TASK on r²SCAN+rVV10 geometries predicts that the Pt(111)/Pca2_1-Hf0.5Zr0.5O2(111)/Pt(111) junction in short circuit (6 cation planes thick, ordered alloy, fcc Pt strained to fit the film, abrupt single-domain model, polarization counted from cubic fluorite, with 1/2 O added for each outermost cation at its top interface, polarized away from the top interface) (remark: not checked against measurements; an electrode reconstructed) has an Ez in the film (+z along the out-of-plane polarization) of -6.0 MV/cm. r²SCAN+rVV10 gives a short-circuited W(110)/Hf0.5Zr0.5O2(001)/W(110) capacitor with a polar Pca2_1 film (abrupt single-domain model, ordered alloy of 8 cation layers, bcc W coherently strained to the film, cubic fluorite as the polarization reference, full Sc substitution of the terminal cations and 1/2 O vacancies per terminal cation at the top interface, polarized upward) (remark: not checked against measurements; the film became distorted at an interface) an Ez in the film (+z along the out-of-plane polarization) of -3.5 MV/cm. TASK on r²SCAN+rVV10 geometries predicts that the Ir(111)/Pca2_1-Hf0.5Zr0.5O2(111)/Ir(111) junction in short circuit (6 cation planes thick, ordered alloy, fcc Ir strained to fit the film, abrupt single-domain model, polarization counted from cubic fluorite, with 1/2 O added for each outermost cation at its top interface, polarized away from the top interface) (remark: not checked against measurements) has an Ez in the film (+z along the out-of-plane polarization) of -4.8 MV/cm. r²SCAN+rVV10 predicts that the short-circuited TaN(111)/Pca2_1-Hf0.5Zr0.5O2(001)/TaN(111) heterostructure with each electrode terminated by its Ta plane (8 cation planes thick, ordered alloy, rock-salt TaN strained to fit the film, abrupt single-domain model, polarization counted from cubic fluorite, with 1/2 O added and 1/2 H added for each outermost cation at its top interface, polarized away from the top interface) (remark: not checked against measurements; an electrode reconstructed) has an Ez in the film (+z along the out-of-plane polarization) of 8.5 MV/cm. r²SCAN+rVV10 predicts that tetragonal (P4mm) PbTiO3(001) sandwiched between short-circuited Fe(001) electrodes (single-domain PbO-terminated slab, 17 cation layers thick, bcc Fe constrained to the slab's in-plane lattice, abrupt contacts) (remark: not checked against measurements; carriers spilled into the film in r2SCAN+rVV10, so barriers and fields reflect a pinned band edge, not the interface) has an Ez in the film (+z along the out-of-plane polarization) of -1.9 MV/cm. r²SCAN+rVV10 gives a shorted capacitor of tetragonal (P4mm) BaTiO3 (001) between Fe(001) electrodes (16 cation planes thick, ending in TiO2 below and BaO above, bcc Fe strained to fit the film, abrupt single-domain model, polarized away from the top interface, reached by spontaneous reversal from the opposite polarity) (remark: not checked against measurements; carriers spilled into the film in r2SCAN+rVV10, so barriers and fields reflect a pinned band edge, not the interface) an Ez in the film (+z along the out-of-plane polarization) of -0.1 MV/cm. TASK on r²SCAN+rVV10 geometries gives a shorted Al0.86B0.14N thin-film capacitor (wurtzite structure, (0001) orientation) with WN(0001) electrodes terminated by nitrogen (8 cation layers thick, ordered alloy with zigzag minority-cation chains, NiAs-type WN strained to match the film, abrupt interfaces, single domain) (remark: not checked against measurements; the electrode is strained by up to 5.5%; an electrode reconstructed) an Ez in the film (+z along the out-of-plane polarization) of 3.6 MV/cm. RPBE on r²SCAN+rVV10 geometries gives a (001)-oriented polar orthorhombic Hf0.5Zr0.5O2 film (space group Pca2_1) between two short-circuited RuAl(110) electrodes (8 cation planes thick, ordered alloy, CsCl-type RuAl strained to fit the film, abrupt single-domain model, polarization counted from cubic fluorite, with 1 O removed for each outermost cation at its top interface, polarized toward the top interface) (remark: not checked against measurements; a band edge may be pinned at the Fermi level) an Ez in the film (+z along the out-of-plane polarization) of -5.5 MV/cm. r²SCAN+rVV10 predicts that a short-circuited MoSi2(110)/wurtzite Al0.86Sc0.14N(0001)/MoSi2(110) capacitor (8 cation planes thick, ordered alloy with zigzag chains of the rarer cation, tetragonal MoSi2 strained to fit the film, abrupt single-domain model) (remark: not checked against measurements; the electrode is strained by up to 7.5%; an electrode reconstructed) has an Ez in the film (+z along the out-of-plane polarization) of 1.5 MV/cm. LDA on r²SCAN+rVV10 geometries gives a wurtzite-phase Zn0.67Mg0.33O(0001) layer between two copper (111) contacts held at the same potential (8 cation layers, ordered zigzag chains of the minority cation, mismatch taken up by straining the fcc Cu, abrupt interfaces, no domain walls) (remark: not checked against measurements; a band edge is near the Fermi level in r2SCAN+rVV10, so carriers may spill into the film) an Ez in the film (+z along the out-of-plane polarization) of 1.5 MV/cm. RPBE on r²SCAN+rVV10 geometries predicts that the short-circuited TiN(111)/Pca2_1-Hf0.5Zr0.5O2(001)/TiN(111) heterostructure with each electrode terminated by its Ti plane (8 cation planes thick, ordered alloy, rock-salt TiN strained to fit the film, single domain, polarization counted from cubic fluorite, with Ge in place of all the outermost cations at its top interface, polarized toward the top interface) (remark: not checked against measurements; an interface reacted) has an Ez in the film (+z along the out-of-plane polarization) of 3.9 MV/cm. r²SCAN+rVV10 gives a shorted capacitor of polar (Pca21) Hf0.5Zr0.5O2 (001) between O-ended RuO2(100) electrodes (8 cation planes thick, ordered alloy, rutile RuO2 strained to fit the film, abrupt single-domain model, polarization counted from cubic fluorite, with 1/2 H added for each outermost cation at its top interface, polarized away from the top interface) (remark: not checked against measurements; sensitive to spin) an Ez in the film (+z along the out-of-plane polarization) of -6.4 MV/cm. r²SCAN+rVV10 predicts that a wurtzite-phase Al0.67Sc0.33N(0001) layer between two molybdenum (110) contacts held at the same potential (8 cation planes thick, ordered alloy with zigzag chains of the rarer cation, bcc Mo strained to fit the film, abrupt single-domain model, with Al in place of the metal of the electrode's first plane at its top interface, polarized away from the top interface) (remark: not checked against measurements; an electrode reconstructed) has an Ez in the film (+z along the out-of-plane polarization) of 4.2 MV/cm. RPBE on r²SCAN+rVV10 geometries gives a shorted capacitor of polar (Pca21) ZrO2 (001) between W(110) electrodes (8 cation planes thick, bcc W strained to fit the film, abrupt single-domain model, polarization counted from cubic fluorite, with 1/2 N added for each outermost cation at its top interface, polarized away from the top interface) (remark: not checked against measurements) an Ez in the film (+z along the out-of-plane polarization) of 2.3 MV/cm. PBEsol on r²SCAN+rVV10 geometries predicts that a shorted capacitor of monoclinic (P21/c) ZrO2 (001) between Pt(110) electrodes (8 cation planes thick, clamped to the polar phase's lattice, twofold axis a along the polar phase's long axis, fcc Pt strained to fit the film, abrupt single-domain model) (remark: not checked against measurements; the electrode is strained by up to 5.3%; an electrode reconstructed) has an OOP electric field magnitude in the film of 0.8 MV/cm. r²SCAN+rVV10 predicts that tetragonal (P4mm) BaTiO3(001) sandwiched between short-circuited Pt(001) electrodes (17 cation planes thick, ending in BaO, fcc Pt strained to fit the film, abrupt single-domain model, with La in place of all the outermost cations at its top interface, polarized away from the top interface, reached by spontaneous reversal from the opposite polarity) (remark: not checked against measurements) has an Ez in the film (+z along the out-of-plane polarization) of 0.5 MV/cm. TASK on r²SCAN+rVV10 geometries gives the short-circuited TiN(111)/Pca2_1-HfO2(001)/TiN(111) heterostructure with each electrode terminated by its Ti plane (8 cation planes thick, rock-salt TiN strained to fit the film, abrupt single-domain model, polarization counted from cubic fluorite, with 1 O added for each outermost cation at its top interface, polarized away from the top interface) (remark: not checked against measurements) an Ez in the film (+z along the out-of-plane polarization) of -1.7 MV/cm. RPBE on r²SCAN+rVV10 geometries gives a shorted capacitor of wurtzite ZnO (0001) between N-ended MoN(0001) electrodes (8 cation planes thick, NiAs-type MoN strained to fit the film, abrupt single-domain model) (remark: not checked against measurements; an electrode reconstructed; carriers spilled into the film in r2SCAN+rVV10, so barriers and fields reflect a pinned band edge, not the interface) an Ez in the film (+z along the out-of-plane polarization) of -2.7 MV/cm. TASK on r²SCAN+rVV10 geometries gives (001)-oriented m-HfO2 (P21/c) between two rhodium (110) electrodes shorted to each other (d = 8 cation planes, strain-clamped to the polar phase, the 2-fold a axis along the polar phase's long axis, fcc Rh coherently strained to it, sharp single-domain model) (remark: not checked against measurements) an OOP electric field magnitude in the film of 0.0 MV/cm. TASK on r²SCAN+rVV10 geometries predicts that tetragonal (P4mm) PbZr0.5Ti0.5O3(001) sandwiched between short-circuited Ir(001) electrodes (17 cation planes thick, ending in PbO, ordered alloy, fcc Ir strained to fit the film, abrupt single-domain model) (remark: not checked against measurements) has an Ez in the film (+z along the out-of-plane polarization) of 0.2 MV/cm. PBEsol on r²SCAN+rVV10 geometries predicts that the short-circuited Zr/wz-Zn0.67Mg0.33O/Zr heterostructure with all layers (0001)-oriented (monodomain film with 8 cation planes, chemically ordered with the minority cation in zigzag chains, lattice mismatch taken up by straining the hcp Zr) (remark: not checked against measurements; an interface reacted; carriers spilled into the film in r2SCAN+rVV10, so barriers and fields reflect a pinned band edge, not the interface) has an Ez in the film (+z along the out-of-plane polarization) of 3.9 MV/cm. r²SCAN+rVV10 predicts that tetragonal (P4mm) PbZr0.5Ti0.5O3(001) sandwiched between short-circuited Ni(001) electrodes (16 cation planes thick, ending in (Zr,Ti)O2 below and PbO above, ordered alloy, fcc Ni strained to fit the film, single domain, polarized away from the top interface) (remark: not checked against measurements; an interface reacted; carriers spilled into the film in r2SCAN+rVV10, so barriers and fields reflect a pinned band edge, not the interface) has an Ez in the film (+z along the out-of-plane polarization) of -4.1 MV/cm. r²SCAN+rVV10 gives a shorted MIM structure with iridium-terminated IrAl(001) plates and a (001)-oriented P4mm PbZr0.5Ti0.5O3 insulator (16 cation planes thick, ending in (Zr,Ti)O2 below and PbO above, ordered alloy, CsCl-type IrAl strained to fit the film, abrupt single-domain model, polarized away from the top interface) (remark: not checked against measurements; the electrode is strained by up to 5.7%; carriers spilled into the film in r2SCAN+rVV10, so barriers and fields reflect a pinned band edge, not the interface) an Ez in the film (+z along the out-of-plane polarization) of -4.8 MV/cm. r²SCAN+rVV10 predicts that tetragonal (P4mm) PbZr0.5Ti0.5O3(001) sandwiched between short-circuited Rh(001) electrodes (film 17 cation planes thick, (Zr,Ti)O2 termination, ordered-alloy model, Rh (fcc) strained to fit the film, abrupt monodomain interfaces) (remark: not checked against measurements; the electrode is strained by up to 6.0%) has an Ez in the film (+z along the out-of-plane polarization) of -2.9 MV/cm. RPBE on r²SCAN+rVV10 geometries predicts that a shorted capacitor of polar (Pca21) Hf0.5Zr0.5O2 (001) between Mo(110) electrodes (8 cation planes thick, ordered alloy, bcc Mo strained to fit the film, abrupt single-domain model, polarization counted from cubic fluorite, with 1/2 H added for each outermost cation at its top interface, polarized away from the top interface) (remark: not checked against measurements) has an Ez in the film (+z along the out-of-plane polarization) of 0.0 MV/cm. PBEsol on r²SCAN+rVV10 geometries predicts that a short-circuited Al(111)/HfO2(001)/Al(111) capacitor with a polar Pca2_1 film (thickness 8 cation planes, fcc-Al strained in plane to the ferroelectric, atomically sharp interfaces, monodomain, polarization with respect to the cubic fluorite phase) (remark: not checked against measurements; the electrode is strained by up to 7.3%) has an Ez in the film (+z along the out-of-plane polarization) of 1.1 MV/cm. LDA on r²SCAN+rVV10 geometries predicts that a shorted capacitor of polar (Pca21) Hf0.5Zr0.5O2 (001) on Ti-ended TiN(111) and under Ta-ended TaN(111) (8 cation planes thick, ordered alloy, rock-salt TiN and rock-salt TaN strained to fit the film, abrupt single-domain model, polarization counted from cubic fluorite, polarized away from the top interface) (remark: not checked against measurements; an electrode reconstructed; the film became distorted at an interface) has an Ez in the film (+z along the out-of-plane polarization) of -3.0 MV/cm. TASK on r²SCAN+rVV10 geometries gives the Rh(111)/Pca2_1-Hf0.5Zr0.5O2(111)/Rh(111) junction in short circuit (6 cation planes thick, ordered alloy, fcc Rh strained to fit the film, abrupt single-domain model, polarization counted from cubic fluorite, with 1/2 O added for each outermost cation at its top interface, polarized toward the top interface) (remark: not checked against measurements) an Ez in the film (+z along the out-of-plane polarization) of 4.8 MV/cm. PBEsol on r²SCAN+rVV10 geometries predicts that a short-circuited Ru(0001)/Hf0.5Zr0.5O2(111)/Ru(0001) capacitor with a polar Pca2_1 film (6 cation planes thick, ordered alloy, hcp Ru strained to fit the film, abrupt single-domain model, polarization counted from cubic fluorite, with Zn in place of all the outermost cations and 1 O removed for each outermost cation at its top interface, polarized toward the top interface) (remark: not checked against measurements) has an Ez in the film (+z along the out-of-plane polarization) of 4.9 MV/cm. RPBE on r²SCAN+rVV10 geometries gives a shorted capacitor of polar (Pca21) ZrO2 (001) between Cu(111) electrodes (8 cation planes thick, fcc Cu strained to fit the film, abrupt single-domain model, polarization counted from cubic fluorite) (remark: not checked against measurements) an Ez in the film (+z along the out-of-plane polarization) of 3.9 MV/cm. RPBE on r²SCAN+rVV10 geometries predicts that a wurtzite-phase Al0.86Sc0.14N(0001) layer between two rhodium (111) contacts held at the same potential (8 cation layers, ordered zigzag chains of the minority cation, mismatch taken up by straining the fcc Rh, abrupt interfaces, no domain walls) (remark: not checked against measurements) has an Ez in the film (+z along the out-of-plane polarization) of 0.6 MV/cm. RPBE on r²SCAN+rVV10 geometries gives a short-circuited RhAl(110)/wurtzite ZnO(0001)/RhAl(110) capacitor (8 cation planes in the film, lattice mismatch taken up by straining the CsCl-type RhAl, sharp-interface monodomain model) (remark: not checked against measurements; the electrode is strained by up to 6.0%; carriers spilled into the film in r2SCAN+rVV10, so barriers and fields reflect a pinned band edge, not the interface) an Ez in the film (+z along the out-of-plane polarization) of 6.0 MV/cm.